DFT results

crystal	case	method	shortest Al-Co distance [Å]	shortest Al-Si distance [Å]	Bader charge of the Al solute [e]	expansion normal to the boundary, relative to the clean one [Å]
Al_Si at the Σ3 (112)[1-10] STGB in fluorite-type CoSi2	solute coverage 2.89 atoms/nm²	r²SCAN	2.35	2.52	2.18	0.02